We ran G0W0@r2SCAN on rhodochrosite (MnCO3) and found that its minimum spin-conserving direct band gap (r2SCAN+G0W0) is 6.44 eV, its spin splitting of the conduction band edge (r2SCAN+G0W0) is 0.00 eV, its E_g (G0W0/r2SCAN) is 6.34 eV and its quasiparticle spin splitting of the VB edge in r²SCAN-based G_0W_0 is 0.00 eV.

When LiSrLa3MnO8 (space group Amm2) is calculated with G0W0@r2SCAN, the minimum spin-conserving direct band gap (r2SCAN+G0W0) is 3.93 eV, the spin splitting of the conduction band edge (r2SCAN+G0W0) is 0.00 eV, the E_g (G0W0/r2SCAN) is 3.91 eV and the quasiparticle spin splitting of the VB edge in r²SCAN-based G_0W_0 is 0.00 eV.

When Li2CrVO4 (space group R-3m) is calculated with G0W0@r2SCAN, the minimum spin-conserving direct band gap (r2SCAN+G0W0) is 1.51 eV, the spin splitting of the conduction band edge (r2SCAN+G0W0) is 0.00 eV, the E_g (G0W0/r2SCAN) is 1.36 eV and the quasiparticle spin splitting of the VB edge in r²SCAN-based G_0W_0 is 0.00 eV.